Q: What does DFT-PBEsol give for tetragonal CoFe$_{5}$Rh$_{2}$ in I4/mmm?
A: The excess enthalpy over a mechanical mixture of Im$\bar{3}$m Fe$_{5}$Rh$_{3}$ and Im$\bar{3}$m Fe$_{5}$Co$_{3}$ is 17.12 meV atom⁻¹, the G$_{H}$ is 99.19 GPa, the Young's modulus (Voigt–Reuss–Hill average) is 257.7 GPa, the highest Γ-point phonon frequency of the simulation cell is 322.9 cm^-1, the ν$_{VRH}$ is 0.299 and the isotropic aggregate V$_{P}$ is 6.104 km/s.